{"compound": "orthorhombic Yb2Co3NiSi4", "space_group": "C222", "method": "r2SCAN", "density of states within about 0.2 eV of the Fermi level [states/eV per atom]": 0.468}
{"compound": "tetragonal CdMnO3", "space_group": "I4/mcm", "system": "lattice fixed to that of CdTiO3", "method": "WC", "computed band gap [eV]": 0.00}